{"compound": "a Ge vacancy near the interface of SiO2 on Si0.5Ge0.5(001) strained to Si", "system": "6.4 Å into the Si0.5Ge0.5 from interface 1, at a site bonded to 2 Ge + 2 Si", "method": "HSE", "remark": "one site in one model; one charge is only metastable; a nearby site is lower; a lower state of another sort isn't counted; this method missed its lab check", "ε(+1/0) − E_VBM, Si₀.₅Ge₀.₅ [eV]": -0.37, "E_CBM(Si₀.₅Ge₀.₅) − ε(+1/0) [eV]": 1.11, "+1/0 trap level above the valence band edge of amorphous SiO₂ [eV]": 3.60, "CTL (+1/0) depth below the a-SiO₂ CBM [eV]": 3.87, "ε(-2/-3) − E_VBM, Si₀.₅Ge₀.₅ [eV]": 0.97, "E_CBM(Si₀.₅Ge₀.₅) − ε(-2/-3) [eV]": -0.23}